Q: What does transition-state theory on HSE06-D3(BJ)//r2SCAN+rVV10 give for the reaction O-H* + HfCl4 → O-HfCl3* + HCl at a full inhibitor layer of acetic acid (bound by AcOH + OH* → C2H3O2* + H2O; 0.7 per nm²) on methylated a-SiO2 (SiOCH model) with 2.8 Si-CH3 and 1.4 OH per nm² (1.45 nm² surface unit cell, gas-phase pressure of 10 Pa) (remark: not checked against measurements; one patch of a glass that a learned potential made; the slab may have a lower form; with estimated vibrations)?
A: The Arrhenius activation energy of the reaction from the adsorbed state at 250 °C is 1.29 eV, the log10(k/s⁻¹) from the adsorbed state at 250 °C is 0.7, the log10 of the rate constant of the reverse reaction in s⁻¹ at 250 °C is 9.3, the −k_B d ln k_des/d(1/T) of the gaseous product at 250 °C is 0.18 eV, the log10 of the first-order rate constant for desorption of the gaseous product in s⁻¹ at 250 °C is 12.2 and the log10 of the reaction probability at 250 °C is -5.4.